- Co (space group Fm-3m, No. 225), pair of carbon interstitials, 108-site supercell, pair separation 3.72 Å, 1 common host neighbor, each C coordinated by 6 Co: r2SCAN meta-GGA relaxation volume change ΔV_rel on pairing 1.5 Å^3, largest displacement among the host lattice atoms 0.17 Å, C Bader charge -0.98 e, minimum C-Co distance 1.82 Å
- Ir (space group Fm-3m), Ti-H pair (Ti on Ir's site and interstitial H), 108-site supercell, 4.30 Å apart, sharing 1 host neighbour, H beside 6 Ir: r2SCAN meta-GGA relaxation volume change ΔV_rel on pairing 0.0 Å^3, largest displacement among the host lattice atoms 0.06 Å, Ti Bader charge 1.58 e, minimum Ti-Ir distance 2.68 Å, distance of the titanium atom from its nominal lattice position 0.00 Å, H Bader charge 0.00 e
- Cu (space group Fm-3m), Ni-S pair (Ni on Cu's site and S on Cu's site), 108-site supercell, 4.40 Å apart, on lattice sites 4.37 Å apart, sharing 2 host neighbours: r2SCAN meta-GGA relaxation volume change ΔV_rel on pairing -0.2 Å^3, largest displacement among the host lattice atoms 0.04 Å, Ni Bader charge -0.06 e, minimum Ni-Cu distance 2.50 Å, distance of the nickel atom from its nominal lattice position 0.01 Å, S Bader charge -0.75 e
- Ru (space group P63/mmc, No. 194), Al_Ru–P_Ru defect pair, 3.81 Å pair in a 96-site cell, parent sites 3.79 Å apart, 4 host atoms common to both first shells: r2SCAN meta-GGA relaxation volume change ΔV_rel on pairing 0.0 Å^3, largest displacement among the host lattice atoms 0.04 Å, Al Bader charge 2.00 e, minimum Al-Ru distance 2.65 Å, distance of the aluminum atom from its nominal lattice position 0.02 Å, P Bader charge -0.35 e